Calculated properties

At the PBE0-D3(BJ)//ωB97X-D3(BJ) level, the RhCl⁺ + F + 2e⁻ channel in electron ionization of gaseous RhFCl (remark: not checked against measurements) shows a reaction threshold energy from thermochemistry at 0 K of 12.86 eV.
According to PBE0-D3(BJ)//ωB97X-D3(BJ), the gas-phase ion-pair formation e⁻ + BH3(CO) → BH2(CO)⁺ + H⁻ + e⁻ (remark: not checked against measurements) has a reaction threshold energy from thermochemistry at 0 K of 11.45 eV.
According to ωB97M-V//ωB97X-D3(BJ), the gas-phase dissociative electron attachment e⁻ + Mo(EtCp)(CO)2(NO) → Mo(EtCp)(CO)(NO)⁻ + CO (remark: not checked against measurements) has a reaction threshold energy from thermochemistry at 0 K of 0.58 eV.
At the B2GP-PLYP-D3(BJ)//ωB97X-D3(BJ) level, the gas-phase dissociative ionization e⁻ + PHBr → PBr⁺ + H + 2 e⁻ (remark: not checked against measurements) shows a reaction threshold energy from thermochemistry at 0 K of 11.90 eV.
According to ωB97M-V//ωB97X-D3(BJ), O atom elimination from FeOCl2 upon gas-phase electron capture to leave the FeCl2⁻ anion (remark: not checked against measurements; unsure, as CCSD(T) disagrees) has a reaction threshold energy from thermochemistry at 0 K of -0.32 eV.
According to PBE0-D3(BJ)//ωB97X-D3(BJ), the gas-phase dissociative electron attachment e⁻ + WO(NMe2) → W(NMe2) + O⁻ (remark: not checked against measurements) has a reaction threshold energy from thermochemistry at 0 K of 6.01 eV.
According to ωB97M-V//ωB97X-D3(BJ), the electron-induced ion-pair dissociation of gaseous AlCl3(C2H4) into C2H4⁺ and AlCl3⁻ (remark: not checked against measurements) has a reaction threshold energy from thermochemistry at 0 K of 9.57 eV.
At the B2GP-PLYP-D3(BJ)//ωB97X-D3(BJ) level, the gas-phase dissociative ionization e⁻ + GeH(OMe)2 → Ge(OMe)2 + H⁺ + 2 e⁻ (remark: not checked against measurements) shows a reaction threshold energy from thermochemistry at 0 K of 14.60 eV.
At the ωB97M-V//ωB97X-D3(BJ) level, dissociative electron attachment to gas-phase Al(SiH3)Cl yielding Cl⁻ and Al(SiH3) (remark: not checked against measurements) shows a reaction threshold energy from thermochemistry at 0 K of 0.12 eV.
According to PBE0-D3(BJ)//ωB97X-D3(BJ), the dissociative (e,2e) reaction of gas-phase RhCl2Br leading to neutral RhCl2 and the Br⁺ ion (remark: not checked against measurements; a ground state's spin is unsure) has a reaction threshold energy from thermochemistry at 0 K of 13.33 eV.
At the ωB97M-V//ωB97X-D3(BJ) level, the gas-phase dissociative electron attachment e⁻ + GaH(OiPr) → GaH + OiPr⁻ (remark: not checked against measurements) shows a reaction threshold energy from thermochemistry at 0 K of 0.56 eV.
At the PBE0-D3(BJ)//ωB97X-D3(BJ) level, the dissociative (e,2e) reaction of gas-phase MoH6 leading to neutral MoH5 and the H⁺ ion (remark: not checked against measurements) shows a reaction threshold energy from thermochemistry at 0 K of 16.12 eV.
According to B2GP-PLYP-D3(BJ)//ωB97X-D3(BJ), the gas-phase ion-pair formation e⁻ + AlH(PH3) → Al(PH3)⁺ + H⁻ + e⁻ (remark: not checked against measurements) has a reaction threshold energy from thermochemistry at 0 K of 7.70 eV.
At the r²SCAN-D4//ωB97X-D3(BJ) level, the gas-phase dissociative electron attachment e⁻ + GeMe2(OH)2 → GeMe(OH)2⁻ + CH3 (remark: not checked against measurements) shows a reaction threshold energy from thermochemistry at 0 K of 1.40 eV.
At the r²SCAN-D4//ωB97X-D3(BJ) level, O atom elimination from InO2 upon gas-phase electron capture to leave the InO⁻ anion (remark: not checked against measurements) shows a reaction threshold energy from thermochemistry at 0 K of 0.53 eV.
At the CCSD(T)//ωB97X-D3(BJ) level, the dissociative (e,2e) reaction of gas-phase WF3 leading to neutral WF2 and the F⁺ ion (remark: not checked against measurements; a ground state's spin is unsure) shows a reaction threshold energy from thermochemistry at 0 K of 22.53 eV.
According to B2GP-PLYP-D3(BJ)//ωB97X-D3(BJ), the electron-impact fragmentation of GeH3(NiPr2) gas into the cation GeH2(NiPr2)⁺ and the atomic anion H⁻ (remark: not checked against measurements) has a reaction threshold energy from thermochemistry at 0 K of 8.81 eV.
At the CCSD(T)//ωB97X-D3(BJ) level, ZnCl(g) + e⁻ → Zn(g) + Cl⁻(g) (remark: not checked against measurements) shows a reaction threshold energy from thermochemistry at 0 K of -1.42 eV.
According to B2GP-PLYP-D3(BJ)//ωB97X-D3(BJ), the gas-phase ion-pair formation e⁻ + WF5(OSiMe3) → WF5⁻ + OSiMe3⁺ (rearranged) + e⁻ (remark: not checked against measurements) has a reaction threshold energy from thermochemistry at 0 K of 8.57 eV.
According to CCSD(T)//ωB97X-D3(BJ), the gas-phase dissociative electron attachment e⁻ + SiH(NMe2) → SiH⁻ + NMe2 (remark: not checked against measurements) has a reaction threshold energy from thermochemistry at 0 K of 2.87 eV.
According to B2GP-PLYP-D3(BJ)//ωB97X-D3(BJ), the Ru(CO)4⁺ + I + 2e⁻ channel in electron ionization of gaseous RuI(CO)4 (remark: not checked against measurements) has a reaction threshold energy from thermochemistry at 0 K of 9.62 eV.
According to ωB97M-V//ωB97X-D3(BJ), the gas-phase dissociative ionization e⁻ + Ni(EtCp)H → NiH + EtCp⁺ + 2 e⁻ (remark: not checked against measurements; a ground state's spin is unsure) has a reaction threshold energy from thermochemistry at 0 K of 10.59 eV.
According to CCSD(T)//ωB97X-D3(BJ), the gas-phase dissociative ionization e⁻ + AcOMe → CH3OC(O)CH2 + H⁺ + 2 e⁻ (parent molecule: methyl acetate) has a reaction threshold energy from thermochemistry at 0 K of 17.80 eV.
According to r²SCAN-D4//ωB97X-D3(BJ), the gas-phase dissociative electron attachment e⁻ + WO2H(OiPr) → WO2(OiPr)⁻ + H (remark: not checked against measurements) has a reaction threshold energy from thermochemistry at 0 K of 1.61 eV.
At the ωB97M-V//ωB97X-D3(BJ) level, the gas-phase DEA channel CoBr(CO)3 + e⁻ → CoBr(CO)2⁻ + CO (remark: not checked against measurements; a ground state's spin is unsure; spin-contaminated) shows a reaction threshold energy from thermochemistry at 0 K of -0.75 eV.
According to ωB97M-V//ωB97X-D3(BJ), the gas-phase dissociative ionization e⁻ + GeHEt3 → GeHEt2 + C2H5⁺ + 2 e⁻ (remark: not checked against measurements) has a reaction threshold energy from thermochemistry at 0 K of 11.22 eV.
According to PBE0-D3(BJ)//ωB97X-D3(BJ), dissociative electron attachment to gas-phase VO2(OH) yielding O⁻ and VO(OH) (remark: not checked against measurements) has a reaction threshold energy from thermochemistry at 0 K of 3.98 eV.
At the r²SCAN-D4//ωB97X-D3(BJ) level, the gas-phase dissociative ionization e⁻ + GaF3(thf) → GaF2(thf) + F⁺ + 2 e⁻ (thf: tetrahydrofuran) (remark: not checked against measurements) shows a reaction threshold energy from thermochemistry at 0 K of 23.03 eV.
According to ωB97M-V//ωB97X-D3(BJ), the electron-induced ion-pair dissociation of gaseous Ir(CO)2(NO) into NO⁺ and Ir(CO)2⁻ (remark: not checked against measurements) has a reaction threshold energy from thermochemistry at 0 K of 9.42 eV.
At the r²SCAN-D4//ωB97X-D3(BJ) level, the gas-phase dissociative ionization e⁻ + ReO3Me → ReO3⁺ + CH3 + 2 e⁻ (remark: not checked against measurements) shows a reaction threshold energy from thermochemistry at 0 K of 13.86 eV.
At the r²SCAN-D4//ωB97X-D3(BJ) level, the gas-phase DEA channel GaH2(OH) + e⁻ → GaH2⁻ + OH (remark: not checked against measurements) shows a reaction threshold energy from thermochemistry at 0 K of 3.37 eV.
At the CCSD(T)//ωB97X-D3(BJ) level, the gas-phase dissociative electron attachment e⁻ + MoMe3 → MoMe2⁻ + CH3 (remark: not checked against measurements; a ground state's spin is unsure) shows a reaction threshold energy from thermochemistry at 0 K of 1.83 eV.